Simulation summary

| Crystal | Space group | Method | Density of states within about 0.2 eV of the Fermi energy [states/eV per atom] | Spin polarization ratio near the Fermi energy [%] | Maximum atom-resolved spin moment [μB] |
|---|---|---|---|---|---|
| cubic La₂MnO₆Ru | Fm3̄m, no. 225 | LDA | 0.292 | -17.82 | 2.208 |